Calculated properties

With r2SCAN meta-GGA, we obtain for Hf2Pt2GaBi (Pmn2_1, no. 31) an average volume per atom of 21 Å^3/atom.
Calculations on Mn2Ni2PdCu (I4/mmm, no. 139) (I4/mmm site ordering, fraction of unlike pairs = 56%) with PET-OMat-S (machine-learned potential) yield an average volume per atom of 13 Å^3/atom.